Ga6Al2N7P in P3m1, neutral Ga vacancy (site 4 of 6), 48-atom cell, from the pure elements
functional: r2SCAN-L
remark: doubtful: it includes the strain energy of another functional's geometry
defect formation energy: 4.62 eV

silver tin chromium selenide (AgSnCrSe3) in Cmcm, no. 63
functional: r2SCAN meta-GGA
net moment: 0.50 μB per atom

molybdenum iron boride in P4/mbm, no. 127
functional: HSE06 hybrid DFT
density of states within about 0.4 eV of the Fermi level: 0.377 states/eV per atom
spin polarisation near the Fermi level: 20.58 %
largest spin moment on one atom: 2.857 μB

AgCuAl intermetallic in I4mm, no. 107, (100)-oriented surface, t_film = 7.8 Å
functional: r2SCAN meta-GGA
surface energy: 1.43 J/m²

ordered AlAs0.2Sb0.8 in I-4, no. 82, Al_Sb^{×} defect, relative to the pure elements, supercell of 40 atoms
functional: r2SCAN meta-GGA
remark: doubtful
defect formation energy: 2.95 eV

Zn4S2SeTe in I-4, Sb substituting for Se, 1 in 5
functional: PET-OMat-S+D3(BJ) (machine-learned potential)
substitution energy: 2.23 eV

Zr3C2 in R-3m, (11-20) surface, 6.6 Å film
functional: DFT-LDA
remark: doubtful: it includes the strain energy of another functional's geometry
surface energy: 2.92 J/m²

Sc3Zn7Ga2 intermetallic in C2/m, no. 12, Cd_Ga defect, substituted fraction x = 1/6
functional: r2SCAN meta-GGA
lattice constant a: 9.086 Å
lattice constant b: 5.247 Å
lattice constant c: 8.869 Å
mean distance from the doped site to its 6 nearest neighbours: 2.688 Å
change in volume per atom: 1.028 %

YNiAl4Ge2 in R-3m, (11-20) surface, 10.2 Å film
functional: BEEF-vdW
density of states within about 0.2 eV of the Fermi level: 0.312 states/eV per atom

calcium bismuth oxide (CaBi2O6) in P-31m, no. 162
functional: DFT (PBEsol)
volume: 14.7 Å³ per atom

Zr5Sb3P in P63/mcm, no. 193
functional: HSE06 hybrid DFT
density of states within about 0.4 eV of the Fermi level: 0.470 states/eV per atom

Zr2RhAu6 intermetallic in C2/m, no. 12, (100)-oriented surface, t_film = 12.0 Å
functional: TASK
work function: 4.03 eV

copper silicide (Cu3Si2) in R-3m, no. 166, (10-11)-oriented surface, t_film = 6.9 Å
functional: r2SCAN meta-GGA
calculated band gap: 0.00 eV

zirconium nitride (Zr2N) in P-3m1, no. 164, (10-10)-oriented surface, t_film = 5.6 Å
functional: r2SCAN meta-GGA
calculated band gap: 0.00 eV

magnesium rhodium tin germanide (Mg4Rh2SnGe) in P-6m2, no. 187, (11-20)-oriented surface, t_film = 11.0 Å
functional: HISS
work function: 4.27 eV

WPd12 in Im-3, neutral W-on-Pd antisite, 26-atom cell
functional: HSE06 hybrid DFT
density of states within about 0.4 eV of the Fermi level: 0.545 states/eV per atom